First-principles data

hexagonal KCdP (P6̄m2)
functional: r²SCAN
density: 3.58 g/cm³
energy above competing phases: 18 meV/atom
cohesive energy: 2.23 eV/atom